First-principles data

Calculations on SiCl4 adsorbed on Si-terminated PtSi(011) (axes b < a < c) precovered with 5.1 Cl per nm² (1.58 nm² cell) with rev-vdW-DF2 yield a length of the Cl–Si bond in the adsorbed state of 2.04 Å.